formula	symmetry	theory	result
CaZrAl₄	F4̄3m	r2SCAN	interband ε2 (0.5 eV) 51; interband ε2 (0.75 eV) 34; interband ε2 (1 eV) 23; interband ε2 (1.25 eV) 16; interband ε2 (1.5 eV) 19; interband ε2 (2 eV) 38
CaAu4Ge2	C2/m	r2SCAN	interband ε2 (3 eV) 11; interband ε2 (5 eV) 6.2
La₂Ir₃CuSi₄	P4̄m2	r2SCAN	interband ε2 (3 eV) 8.3; interband ε2 (5 eV) 8.4
YRhSi	P4/nmm	r2SCAN	interband ε2 (3 eV) 12; interband ε2 (5 eV) 6.8
InIr₂Te₃	P3̄m1	r2SCAN+rVV10	interband ε2 (0.5 eV) 52; interband ε2 (0.75 eV) 46; interband ε2 (1 eV) 32; interband ε2 (1.25 eV) 20; interband ε2 (1.5 eV) 19; interband ε2 (2 eV) 18
BaGa₂Al₂	P4/nmm	r2SCAN	interband ε2 (0.5 eV) 37; interband ε2 (0.75 eV) 28; interband ε2 (1 eV) 23; interband ε2 (1.25 eV) 19; interband ε2 (1.5 eV) 22; interband ε2 (2 eV) 28
Pd2Pt8Cu	C2/m	r2SCAN	interband ε2 (0.5 eV) 203; interband ε2 (0.75 eV) 102; interband ε2 (1 eV) 62; interband ε2 (1.25 eV) 43; interband ε2 (1.5 eV) 32; interband ε2 (2 eV) 21
MgPdIn	Pnma	r2SCAN	interband ε2 (0.5 eV) 86; interband ε2 (0.75 eV) 45; interband ε2 (1 eV) 27; interband ε2 (1.25 eV) 28; interband ε2 (1.5 eV) 26; interband ε2 (2 eV) 14